Simulation summary

Formula; System; Functional; Remark; Activation barrier from the adsorbed state [eV]; E_TS − E(separated reactants) [eV]; ΔE‡_rev (referenced to an intermediate) [eV]
hydroxyl-covered α-Al2O3(0001) surface bearing 15.3 bridging OH groups nm⁻²; reaction O-H* + SbCl3 → O-SbCl2* + HCl (first ligand exchange), A = 1.37 nm² per surface cell; HSE06-D3(BJ)//r²SCAN+rVV10; "r2SCAN+rVV10 missed its lab check on barriers; a higher saddle may lie on the way"; 0.88; -0.29; 0.74